First-principles data

| crystal | symmetry | system | functional | remark | result |
|---|---|---|---|---|---|
| theta-aluminum oxide | - | Si diffusing interstitially, path: the lowest for long-range travel along one line, charge 0 | DFT (PBEsol) | not checked against measurements | lowest principal value of the elastic dipole difference, saddle point minus orientation-averaged ground state (positive = expansive) -6.0 eV; intermediate principal component of the activation elastic dipole, saddle point minus orientation-averaged ground state (positive if it expands the crystal) -2.9 eV; max. principal value of the migration dipole tensor, transition state minus orientational average of the ground state (> 0 for expansion) 3.1 eV |
| second activated complex formed as H3PO4 acts with H3O⁺ to break the Si–N bond of Si(CH3)(NH2)2-NHSiH3 (a cluster mimicking SiCN) in aqueous solution | - | 3 further explicit waters, etchant at 1 mol/L, its parts already together, associative path; at this point: H transfer | B3LYP-D4/C-PCM | - | silicon–nitrogen separation along the bond to the leaving group 1.795 angstrom; imag. freq. (abs. value) 972 cm^-1 |
| oxidation of the Si–Si bond in the silicon cluster model SiH2(SiH3)-SiH3 by HO2⁻ in aqueous solution | - | 4 further explicit waters, etchant at 1 mol/L, multistep oxidation | r²SCAN-D4/SMD//B3LYP-D4 | this method missed its lab check | activation free energy at 25 °C (largest rise from the reactants or any earlier minimum) 35.1 kJ mol⁻¹; log10 of the reaction rate per bond in 1/s from the Eyring equation at 25 °C with 1 M etchant 6.6 |
| wurtzite aluminum nitride | P63mc | Si replacing Al paired with Ti replacing Al, charge -1, spin 3/2, about C1 symmetry, nucleus: Al with 4 N at 1.89 to 1.96 Å, 2.87 Å from the atom with the most spin | HSE06 hybrid DFT | the isotropic part lacks core polarization | ²⁷Al Fermi contact coupling A_iso 14.8 MHz; axial part b of the aluminum-27 hyperfine interaction (A∥ = A_iso + 2b) 4.11 MHz |
| wurtzite gallium(III) nitride | - | Li replacing Ga paired with Sc replacing Ga, charge -2, Cs symmetry, local vibrational mode: the 3rd highest of 9, mostly of atoms other than the defect's Li | HSE06 at r²SCAN's lattice | may lie within the host's longitudinal optical band | harm. freq. 760 cm^-1 |
| an O vacancy with added Cl near the interface of amorphous Al2O3 on amorphous SiO2 | - | 0.6 Å into the amorphous Al2O3 from interface 1 | HSE06 hybrid DFT | one site in one model; its depth differs with its charge; this method missed its lab check | one third of the trace of the 29Si hyperfine tensor A, atom with the most spin, charge state 0 -316.9 MHz |
| MgO | Fm-3m | B on Mg's site next to a vacancy of O, charge +1, Cs symmetry, local vibrational mode: the 2nd highest of 2 | r2SCAN meta-GGA | its lab check passed, but had no case like this | harm. freq. 941 cm^-1; harmonic vibrational frequency with the defect's ¹¹B replaced by ¹⁰B 967 cm^-1 |
| Si nitride Si-N bond cleavage by H2PO4⁻ (Si(NHSiH3)(NH2)2-NHSiH3 cluster, aqueous phase) | - | 3 further explicit waters, etchant at 1 mol/L, associative path | PBE0-D3(BJ)/SMD//B3LYP-D4 | this method missed its lab check; the change with temperature is unreliable; ωB97M-V's Si-N barriers are far below those from measured etch rates | log10 of the reaction rate per bond in 1/s from the Eyring equation at 80 °C with 1 M etchant 6.6; log10 of the reaction rate per bond in 1/s from the Eyring equation at 160 °C with 1 M etchant 5.8 |
| ferroelectric orthorhombic hafnia | - | N replacing O paired with Zr replacing Hf, charge 0, spin 1/2, on the O site with 3 Hf at a mean 2.10 Å, about C1 symmetry, nucleus: O with 4 Hf at 2.12 to 2.26 Å, 2.8 Å from the atom with the most spin | HSE06 hybrid DFT | the electron may be partly the host's own | ¹⁷O A-tensor eigenvalue of smallest magnitude -4.49 MHz; ¹⁷O A-tensor eigenvalue of intermediate magnitude -4.54 MHz; largest-magnitude principal value of the ¹⁷O hyperfine tensor -17.2 MHz; core correction A_1c to the ¹⁷O Fermi-contact hyperfine coupling 3.22 MHz |
| clean h-La2O3(0001) surface | - | I atom (in H2ISi; bonded to Si, and to La of the surface) of reacted SiH2I2 (split into H2ISi (on La and O) and I (on La)), coverage 0.83 per nm² | r²SCAN on r²SCAN+rVV10 geometries | other products may be lower | I Bader charge (ground state) -0.60 e |
| clean GaAs(110) surface after addition of 5.9 Cl/nm² | - | recoil ejection of GaCl from the surface, kick along the outward normal to the group GaCl as a whole, which has 2 Ga-As and 1 Ga-Cl bonds to the surface and whose Ga lies 1.95 Å below the highest atom, 1.35 nm² cell at 0 K, one trajectory after a recoil of 4.296 eV | r²SCAN molecular dynamics | - | restoring force on the GaCl group at t = 21.09 fs 2.16 eV/Å; restoring force on the GaCl group at t = 42.07 fs 2.42 eV/Å; restoring force on the GaCl group at t = 66.58 fs 1.98 eV/Å; restoring force on the GaCl group at t = 102.31 fs 0.88 eV/Å; restoring force on the GaCl group at t = 151.43 fs 0.16 eV/Å; restoring force on the GaCl group at t = 205.01 fs 0.14 eV/Å |
| an intermediate of the gas-phase ligand exchange WBr5 + AlCl3 → WBr4Cl + AlBrCl2 | - | doublet, with both the old and the new bonds | ωB97X-D3(BJ) | - | molar entropy at 298 K and 1 bar referenced to the isolated reactants -181.8 J/(mol K); sum of Hirshfeld atomic charges Σq over the fragment from reactant 1 0.16 e; α minus β electron population on the first reactant's atoms 0.97 |